DFT results

We ran N12-SX on ordered Hg₀.₅Zn₀.₅Se (110) in #122 (10.4 Å thick film) and found that its theoretical minimum vertical band gap is 1.762 eV.

When a (110)-oriented slab of dialuminum triselenide (roughly 7 angstroms thick) is calculated with PBEsol, the theoretical minimum vertical band gap is 2.223 eV.

When AgYOSe (112̄0) in #166 (7.9 Å thick film) is calculated with r²SCAN+rVV10, the theoretical minimum vertical band gap is 1.486 eV.

We ran LDA on ordered MgSe₀.₅Te₀.₅ (112̄0) in #160 (15.3 Å thick film) and found that its theoretical minimum vertical band gap is 2.010 eV.

When Zn₂Fr₂Te₃ (010) in #12 (8.9 Å thick film) is calculated with HSE12s (remark: doubtful: the cells may differ in a second way, such as a distortion that only some of them made, so their differences needn't come from the stated change), the theoretical minimum vertical band gap is 2.449 eV.

When Bi₂MgSr₂ (110) in #36 (9.4 Å thick film) is calculated with optB88-vdW, the theoretical minimum vertical band gap is 0.674 eV.

When lithium antimony hexafluoride (101̄0) in #148 (4.5 Å thick film) is calculated with LDA, the theoretical minimum vertical band gap is 1.184 eV.

When chalcopyrite zinc tin nitride (110) (5.0 Å thick film) is calculated with r²SCAN+SOC, the theoretical minimum vertical band gap is 0.771 eV.

We ran HSE12+SOC on the (010) surface of Ba3MgGe2 in Ibam (23.0 Å film) and found that its theoretical minimum vertical band gap is 0.684 eV.

We ran HISS on Al₅NAs₄ (010) in #8 (7.7 Å thick film) and found that its theoretical minimum vertical band gap is 2.281 eV.

We ran HSE06 on NiRuTa₂Si₂ in #160 and found that its theoretical minimum vertical band gap is 1.367 eV.

We ran HSE12 on Al₅P₂As₂Sb (112̄0) in #160 (6.0 Å thick film) and found that its theoretical minimum vertical band gap is 0.864 eV.

When the (11-20) surface of Mg2HgZnTe4 in P3m1 (4.5 Å film) is calculated with HSEsol, the theoretical minimum vertical band gap is 3.107 eV.

When Pb2CdSeTe2 in Imm2 is calculated with HSE06, the theoretical minimum vertical band gap is 1.436 eV.

We ran HSE06 on the (100) surface of CdZn4SSe4 in I-4m2 (6.0 Å film) and found that its theoretical minimum vertical band gap is 2.566 eV.

When Al₂Ag₂SSe₃ in #5 is calculated with evGW0@r²SCAN, the theoretical minimum vertical band gap is 2.775 eV.

We ran HSE06 on PdCsO₆I (112̄0) in #149 (10.3 Å thick film) and found that its theoretical minimum vertical band gap is 2.129 eV.

When the (110) surface of Sr4CaO5 in I4/m (5.6 Å film) is calculated with HSE06, the theoretical minimum vertical band gap is 3.035 eV.

We ran r²SCAN+D3(BJ) on a free-standing 2D crystal of YHBrI in #186 (1 layer thick) and found that its theoretical minimum vertical band gap is 3.929 eV.

We ran HSE06+D3 on a free-standing 2D crystal of Zr₂Hf₃S₄Se₆ in #8 (2L) and found that its theoretical minimum vertical band gap is 1.401 eV.

When the (11-20) surface of CdGa2HfO6 in P-3m1 (5.1 Å film) is calculated with HISS, the theoretical minimum vertical band gap is 4.481 eV.

We ran TM on In2Al3P2As3 in C2 and found that its theoretical minimum vertical band gap is 1.650 eV.

We ran HSE06 on In₃P₂As in #5 and found that its theoretical minimum vertical band gap is 1.008 eV.

When ordered Rb₀.₅K₀.₅C (010) in #62 (11.4 Å thick film) is calculated with SCAN+rVV10, the theoretical minimum vertical band gap is 3.119 eV.

When the (100) surface of GaAlSb2 in Pmn21 (8.7 Å film) is calculated with HSEsol+SOC, the theoretical minimum vertical band gap is 1.660 eV.

We ran HSE06 on ZnCdMg₂O₄ (112̄0) in #156 (6.7 Å thick film) and found that its theoretical minimum vertical band gap is 3.026 eV.

When Rb2NiAs2 in Cmcm is calculated with HSE06, the theoretical minimum vertical band gap is 1.572 eV.

We ran HSE06 on a free-standing 2D crystal of BiSbTe₃ in #160 (2L) and found that its theoretical minimum vertical band gap is 0.850 eV.

We ran EV93 on Ga₂In₂PSb₃ (112̄0) in #156 (6.5 Å thick film) and found that its theoretical minimum vertical band gap is 0.847 eV.

We ran HSE06 on VLiSe₂ (112̄0) in #160 (10.1 Å thick film) and found that its theoretical minimum vertical band gap is 1.233 eV.

We ran HSE06 on Hf₂La₂O₅Se₂ (101) in #139 (8.0 Å thick film) and found that its theoretical minimum vertical band gap is 2.845 eV.

We ran LDA on HfSSe in #15 and found that its theoretical minimum vertical band gap is 0.708 eV.